Calculated properties

| crystal | system | functional | remark | Si-29 contact hyperfine constant [MHz] | ²⁹Si dipolar hyperfine coupling T (A∥ = a_iso + 2T) [MHz] |
|---|---|---|---|---|---|
| Si (silicon) | complex of substitutional B and substitutional S (BSi–SSi), charge 0, spin 1/2, about C3v symmetry, nucleus: Si with 4 Si at 2.35 to 2.36 Å, 3.41 Å from the atom with the most spin, mean of 3 alike | DD-PBE0 on HSE06 geometries | probably depends on the cell's size; the isotropic part lacks core polarization | -30.1 | -1.58 |